First-principles data

crystal & space group & system & method & result \\
\hline
CBrAs & R3m & - & r2SCAN+D3(BJ) & hole mass (harmonic mean over directions) 1.071 m_e \\
ordered Hf$_{0.5}$Ti$_{0.5}$VN$_2$ & Pmm2 & -1.6% uniaxial strain along [001] & PET-OMat-S (machine-learned potential) & volume 9.8 Å³/atom \\
Sn3Si3C8 & R3m & at 6 GPa & r²SCAN & lattice constant a 3.219 Å; lattice constant c 55.40 Å; density 5.377 g/cm³; mean distance to the nearest neighbour 1.881 Å; shortest distance from C to its first shell of neighbours 1.575 Å; longest distance from C to its first shell of neighbours 2.179 Å \\
IBrCl$_2$ & P$\bar{1}$ & - & HSE06+D3(BJ) & mean electron mass 0.55 m_e \\
LuVO$_3$ perovskite & - & at 15 GPa & r²SCAN & net moment 0.40 μB/atom \\
ordered SrS$_{0.5}$Te$_{0.5}$ & P4/nmm & - & GGA-PBEsol & calculated smallest direct gap 1.958 eV \\
ordered In$_{0.5}$Ga$_{0.5}$P$_{0.25}$Sb$_{0.75}$ & R3m & - & r²SCAN & lattice constant a 4.374 Å; lattice constant c 86.02 Å; density 5.349 g/cm³; mean distance to the nearest neighbour 2.622 Å \\
Co$_4$Ga$_3$Sn & P4/mmm & +1.5% uniaxial strain along [100] & r²SCAN & calculated band gap 0.00 eV \\